- orthorhombic AgMg2F5 in No. 63: r2SCAN theoretical density 4.22 g/cm^3, decomposition energy (negative if stable) 51 meV atom⁻¹, atomization energy per atom 4.46 eV atom⁻¹
- monoclinic Zr8ON2 (111) surface in No. 12: r2SCAN+rVV10 E_surf 2.2 J/m^2
- cubic lead magnesium tungstate (Pb2MgWO6) in No. 225: r2SCAN shear modulus G 72 GPa, modulus of elasticity 185 GPa
- monoclinic La2Si3O9 in No. 15: HSE06 cell volume per atom 16 Å³/atom
- orthorhombic MoIrSi in No. 62: r2SCAN shear modulus G 136 GPa, modulus of elasticity 350 GPa
- BaAg4Ga2 in Cmmm, (131) surface: r2SCAN work function φ 3.5 eV
- monoclinic Sr2AuP in No. 11: r2SCAN+rVV10 (remark: with spin-orbit coupling) decomposition energy (negative if stable) 42 meV atom⁻¹
- orthorhombic Sr5Sb2O2 in No. 46, Cu-for-Sr substitution: the study of a defect (r2SCAN+rVV10, against HSE06's band edges) formation energy of the defect with the Fermi level at mid-gap, under growth conditions that favour it 1.35 eV, mid-gap defect formation energy minimised over sites and allowed chemical potentials 1.30 eV
- triclinic ScTi9N9 in No. 2: r2SCAN theoretical density 5.19 g/cm^3, decomposition energy (negative if stable) 18 meV atom⁻¹, atomization energy per atom 6.60 eV atom⁻¹, total DOS at the Fermi energy 0.40 per eV per atom
- tetragonal MgCu2Ga3 in No. 99: r2SCAN theoretical density 6.28 g/cm^3, decomposition energy (negative if stable) 90 meV atom⁻¹, atomization energy per atom 3.08 eV atom⁻¹, total DOS at the Fermi energy 0.32 per eV per atom
- BaAg3Cd2 in P6/mmm: r2SCAN net magnetization 0.0 μB per atom
- tetragonal Sc3TiNi4 in No. 123: r2SCAN elongation of the Wulff polyhedron 1.04, flatness of the minimum-surface-energy crystal shape 1, weighted surface energy of the Wulff shape 1.55 J/m^2, formation energy of a 5 nm nanoparticle -0.248 eV atom⁻¹, sphericity (Wulff construction) 0.92
- monoclinic Sr3W2O9 in No. 15: HSE06 calculated smallest direct band-gap energy E_g,dir 4.32 eV
- Ba2Ti13O22 in Cc: r2SCAN+U E_form -3.2 eV atom⁻¹
- La5RuTe4 in I4/m: r2SCAN net magnetization 0.0 μB per atom
- monoclinic Zr2Fe7 in No. 12: r2SCAN net magnetization 1.7 μB per atom